{"formula": "HfCp(NMe2)3 adsorbed on amorphous InGaZnO4 with 6.9 OH per nm²", "case": "coverage 0.86 per nm², intact", "xc": "r²SCAN+rVV10", "remark": "one small patch, and a learned potential made the glass; the surface is metastable, as it has a lower form", "shortest Hf_ads–O_surf bond distance [Å]": 2.13, "shortest N_ads–Ga_surf bond distance [Å]": 1.99, "length of the shortest O-H···N H-bond, measured from the surface H atom to the acceptor [Å]": 1.65, "largest adsorption-induced change in Hf-N bond length [Å]": 0.268, "largest adsorption-induced change in C-N bond length [Å]": 0.023, "largest adsorption-induced change in Hf-C bond length [Å]": -0.020}
{"formula": "Hf(OiPr)4 adsorbed on W(110), with half a layer of O in threefold hollows (2×1)", "case": "molecular adsorbate, areal density 0.59 nm⁻²", "xc": "vdW-DF2", "shortest Hf_ads–O_surf bond distance [Å]": 2.26}
{"formula": "HfCp(NMe2)3 adsorbed on Ir(111), with a quarter layer of O in fcc hollows (2×2)", "case": "molecular adsorbate, areal density 0.98 nm⁻²", "xc": "r²SCAN+rVV10", "shortest Hf_ads–O_surf bond distance [Å]": 2.25, "shortest H_ads–Ir_surf bond distance [Å]": 1.73, "largest adsorption-induced change in C-H bond length [Å]": 0.178, "largest adsorption-induced change in Hf-N bond length [Å]": 0.145, "largest adsorption-induced change in C-N bond length [Å]": -0.098}
{"formula": "Hf(OiPr)4 adsorbed on hydroxylated monoclinic HfO2(-111), with 2.3 terminal OH and 2.3 bridging OH per nm²", "case": "molecular adsorbate, areal density 0.57 nm⁻²", "xc": "r²SCAN+rVV10", "shortest Hf_ads–O_surf bond distance [Å]": 2.23, "shortest O_ads–Hf_surf bond distance [Å]": 2.14, "largest adsorption-induced change in Hf-O bond length [Å]": 0.192, "largest adsorption-induced change in C-O bond length [Å]": 0.050}
{"formula": "HfBr₄ on OH/H-terminated Si(100)-(2×1), one of each per dimer, with the OH groups all on one side of the dimer row", "case": "molecular adsorbate, areal density 0.85 nm⁻²", "xc": "r²SCAN+rVV10", "shortest Hf_ads–O_surf bond distance [Å]": 2.24, "length of the shortest O-H···Br H-bond, measured from the surface H atom to the acceptor [Å]": 2.63, "largest adsorption-induced change in Br-Hf bond length [Å]": 0.065}
{"formula": "HfCl4 adsorbed on TiN(111), with a full layer of O in the places of the next N, and H on one O in three", "case": "coverage 1.08 per nm², intact", "xc": "vdW-DF2", "remark": "an idealized termination", "shortest Hf_ads–O_surf bond distance [Å]": 2.08}